DFT results

compound & space group & case & functional & result \\
\hline
Ga$_{2}$MnO$_{6}$Si & P$\bar{6}$m2 & at 6 GPa & PBEsol & net magnetic moment 0.42 μB/atom \\
HfO$_{8}$Si$_{3}$ & C2 & +1.6% uniaxial strain along [001] & PBE & longest distance from Hf to its first shell of neighbours 1.943 Å; mean transverse strain -0.084 % \\
CaO$_{9}$Sr$_{2}$Ti$_{3}$ & Cmmm & +1% uniaxial strain along [010] & LDA & energy relative to the unstrained cell 0.938 meV/atom; uniaxial stress, positive in tension 2.894 GPa \\
Al$_{2}$Ni$_{3}$Ti$_{3}$ & Pm & +1% biaxial strain in the (001) plane & PBEsol & lattice constant a 5.111 Å; lattice constant b 4.212 Å; lattice constant c 5.279 Å; density 5.789 g/cm³; mean distance to the nearest neighbour 2.516 Å; shortest distance from Al to its first shell of neighbours 2.488 Å \\
CaCuP & P6$_{3}$/mmc & +1.5% biaxial strain in the (0001) plane, other dimensions held & r²SCAN & calculated smallest direct gap 1.126 eV \\
Zr6FeTe2 & P-62m & +1.5% uniaxial strain along [1-100] & PET-OMat-S (machine-learned potential) & volume 21.4 Å³/atom \\
ordered W$_{0.5}$Mo$_{0.5}$N & P3m1 & - & r²SCAN & density of states within about 0.2 eV of the Fermi level 0.644 states/eV per atom \\
tetragonal barium titanate & P4mm & -1% biaxial strain in the (001) plane & PBE & energy relative to the unstrained cell 1.851 meV/atom; mean in-plane stress, positive in tension -2.200 GPa \\